Simulation summary

We ran DFT-PBE on rubidium tetrafluoroaluminate [No. 123] and found that its relative energy E_rel (reference: P4/mbm structure) is 0.81 meV per atom.
When orthorhombic strontium hafnate [No. 62] is calculated with DFT-PBEsol, the relative energy E_rel (reference: P4/mbm structure) is -13.76 meV per atom.
We ran DFT-PBE on Sr2GaSbO6 [No. 225] (remark: doubtful: it includes the strain energy of another functional's geometry) and found that its relative energy E_rel (reference: P4/mbm structure) is -0.86 meV per atom.
When cubic perovskite cesium germanium iodide is calculated with DFT-PBEsol (remark: doubtful), the relative energy E_rel (reference: P4/mbm structure) is 10.77 meV per atom.
When Sr2ZrSnO6 [Fm-3m] is calculated with DFT (LDA) (remark: doubtful: it includes the strain energy of another functional's geometry), the relative energy E_rel (reference: P4/mbm structure) is 27.15 meV per atom.
When cubic double perovskite strontium magnesium tungstate is calculated with DFT-PBEsol, the relative energy E_rel (reference: P4/mbm structure) is -175.1 meV per atom.